First-principles data

4H-SiC, B_Si–O_C complex, in its lowest form at each charge; HSE06 hybrid DFT (remark: not checked against measurements); relaxation volume (charge +1, Fermi level at the valence band top) -6.5 Å³; relaxation volume (charge +1, Fermi level at the conduction band bottom) -6.1 Å³; slope of the formation energy with tensile biaxial strain in the (001) plane (charge +1, Fermi level at the valence band top) 77 meV/%; slope of the formation energy with tensile strain under uniaxial stress along [100] (charge +1, Fermi level at the valence band top, minimum over orientations) -13 meV/%; slope of the formation energy with tensile strain under uniaxial stress along [100] (charge +1, Fermi level at the valence band top, maximum over orientations) 118 meV/%
o-HfO2 (space group Pca2_1, #29), point defect Lu_Hf, in its lowest form at each charge; DD-r2SCAN (remark: not checked against measurements); relaxation volume (charge -1, Fermi level at the valence band top) 5.4 Å³; relaxation volume (charge -1, Fermi level at the conduction band bottom) 3.6 Å³; slope of the formation energy with tensile biaxial strain in the (001) plane (charge -1, Fermi level at the valence band top) -102 meV/%; slope of the formation energy with tensile strain under uniaxial stress along [100] (charge -1, Fermi level at the valence band top) -8 meV/%